Q: What does r2SCAN meta-GGA give for a neutral Ge vacancy (next to 3 Ni and 6 Ta) in TaNiGe (P-62m) (27-atom cell, from the pure elements)?
A: The E_f is 2.16 eV.

Task: estimate the r2SCAN+rVV10 result for a neutral vacancy on the selenium sublattice (V_Se) (site 3 of 6) in a sheet of ordered InSe₀.₇₅S₀.₂₅ (32-atom cell, from the pure elements) (remark: doubtful: it includes the strain energy of another functional's geometry).
Answer: E_f 2.52 eV

Q: What does r2SCAN+rVV10 give for a neutral F vacancy (4-fold site) in Rb2KMnF6 (I4/m) (30-atom cell, from the pure elements) (remark: doubtful: it includes the strain energy of another functional's geometry)?
A: The E_f is 4.27 eV.

Q: What does HSE06 hybrid DFT give for a neutral vacancy on the oxygen sublattice (V_O) in Sn₂OF₂ (C2/m) (30-atom cell, from the pure elements) (remark: doubtful: it includes the strain energy of another functional's geometry)?
A: The E_f is 3.89 eV.

Q: What does DFT-LDA give for a neutral zirconium-on-cobalt antisite (Zr_Co) (6-fold site) in Zr₄Co₇Ge₆ (Im3̄m) (34-atom cell, from the pure elements)?
A: The E_f is 1.02 eV.

Q: What does SevenNet-0 (machine-learned potential) give for a neutral Ba vacancy in Ba2Pd4SnSb3 (P-4m2) (30-atom cell, from the pure elements)?
A: The E_f is 3.21 eV.

Q: What does DFT (PBEsol) give for a neutral lithium interstitial (Liᵢ) in CuCd₆InO₈ (P4̄2m) (32-atom cell, from the pure elements)?
A: The E_f is -1.87 eV.

Q: What does HSE06 hybrid DFT give for a neutral H interstitial in Ca3AuIn3Ge2 (P31m) (27-atom cell, from the pure elements) (remark: doubtful: it includes the strain energy of another functional's geometry)?
A: The E_f is 0.55 eV.

Task: estimate the DFT-LDA result for a neutral B interstitial in Mg14NiSn (P-6m2) (32-atom cell, from the pure elements) (remark: doubtful: it includes the strain energy of another functional's geometry).
Answer: E_f 0.82 eV

Task: estimate the MACE-MPA-0 (machine-learned potential) result for a neutral aluminum interstitial (Alᵢ) in GaAl₇As₄Sb₄ (R3) (32-atom cell, from the pure elements).
Answer: E_f 1.12 eV

Task: estimate the DFT-LDA result for a neutral fluorine interstitial (Fᵢ) in NaInGe₂O₆ pyroxene (40-atom cell, from the pure elements) (remark: doubtful: it includes the strain energy of another functional's geometry).
Answer: E_f -0.10 eV

Task: estimate the HSE06 hybrid DFT result for a neutral hydrogen interstitial (Hᵢ) in Y₁₀Sn₃As₃ (P6̄2m) (32-atom cell, from the pure elements) (remark: doubtful: it includes the strain energy of another functional's geometry).
Answer: E_f -0.60 eV